Computed values

orthorhombic ZrO2 (space group Pca21, No. 29), molybdenum atom occupying a zirconium lattice site; HSE06; highest stable charge 2 e
rutile MgF2 (space group P42/mnm, No. 136), hydrogen interstitial; HSE06; highest stable charge 1 e; lowest stable charge -1 e
cubic Cu2O (space group Pn-3m, No. 224), lithium interstitial; r2SCAN with HSE06 band edges (remark: a lower state may be missing; a further charge may be stable); highest stable charge 1 e; lowest stable charge 0.00 e
triclinic Ge4Se3S (space group P-1, No. 2), hafnium atom occupying a germanium lattice site, ordered alloy, 2i site coordinated by 1 S and 2 Se, mean distance 2.53 Å; DD-RSH-CAM (remark: a lower state may be missing; a further charge may be stable); highest stable charge 2 e; lowest stable charge 0.00 e
GeSi3 (space group P-4m2), interstitial Li, an ordered alloy; r2SCAN with HSE06 band edges (remark: a lower state may be missing; this method missed its lab check); highest stable charge 1 e; lowest stable charge 0.00 e
B-Ta2O5 (space group C2/c, No. 15), chromium atom occupying a tantalum lattice site; DD-RSH-CAM (remark: a further charge may be stable; this method missed its lab check); highest stable charge 1 e; lowest stable charge -2 e
zinc-blende AlP (space group F-43m), interstitial Mg; HSE06 (remark: a lower state may be missing; a further charge may be stable; this method missed its lab check); highest stable charge 2 e; lowest stable charge 0.00 e
molybdenite (MoS2) (space group P63/mmc, No. 194), phosphorus interstitial; HSE06 (remark: a lower state may be missing; this method missed its lab check); highest stable charge 0.00 e; lowest stable charge -1 e
β-Ga2O3 (space group C2/m), interstitial Na; HSE06 (remark: a lower state may be missing; this method missed its lab check); highest stable charge 1 e; lowest stable charge 0.00 e
HfZrO4 (space group P-1), Ti on Zr's site, an ordered alloy; r2SCAN with HSE06 band edges (remark: a further charge may be stable; this method missed its lab check); highest stable charge 0.00 e; lowest stable charge -2 e
trigonal Te (space group P3121, No. 152), substitutional tin; HSE06 (remark: a further charge may be stable; this method missed its lab check); highest stable charge 0.00 e; lowest stable charge -2 e
diamond-cubic Ge, substitutional selenium; DD-RSH-CAM (remark: a further charge may be stable; a charge may not be stable; this method missed its lab check); highest stable charge 2 e
1T-HfS2 (space group P-3m1, No. 164), scandium atom occupying a hafnium lattice site; HSE06 (remark: not checked against measurements); highest stable charge 0.00 e; lowest stable charge -1 e
Se-site Sn in free-standing 1T-SnSe2 single layer; HSE06; highest stable charge 2 e; lowest stable charge 0.00 e
2H-WSe2, phosphorus interstitial; r2SCAN+rVV10 with HSE06 band edges (remark: a lower state may be missing; a charge may not be stable); highest stable charge 1 e
rutile SnO2 (space group P42/mnm, No. 136), carbon atom occupying a tin lattice site; r2SCAN with HSE06 band edges (remark: a further charge may be stable); highest stable charge 1 e; lowest stable charge 0.00 e